Compound & Space group & Case & Functional & Remark & Result & experiment \\
\hline
Co & No. 194 & (20-21) face, unreconstructed stepped surface, (10-10) terraces with closely spaced top two planes, edge termination second lowest in PBEsol energy, with 6-fold coordinated Co as its least coordinated atom & PBEsol & not checked against measurements & work function 4.4 eV & Co (phase not stated): work function = 5 eV (clean surface in vacuum) \\
W & No. 229 & (533) face, off-cut from (211), not reconstructed & r2SCAN+rVV10 on rescaled PBEsol geometries & not checked against measurements; run without spin, though a magnetic state lies lower & work function 4.4 eV & W (bcc, Im-3m): work function = 4.5 eV \\
TiN & Fm-3m & (553) surface, unreconstructed, vicinal to Ti-ended (111), lowest-energy edge termination in PBEsol at midway chemical potentials, whose least coordinated atom is Ti with 3 neighbours, with 0.67 more N atoms per period than the crystal and its terraces would have & RPBE on rescaled PBEsol geometries & not checked against measurements & work function 4.1 eV & TiN (Fm-3m): work function = 4.6 eV \\
MgAl2O4 & No. 227 & (111) face, spinel structure, 18.7 Å slab, relaxed in the 1×1 cell, a corrugated cut whose sides interlock by 0.65 Å, with Mg outermost on one side and O on the other & r2SCAN & may depend on the slab's thickness & work function (on the side cut with Mg outermost) 2.7 eV; work function (on the side cut with O outermost) 7.0 eV & - \\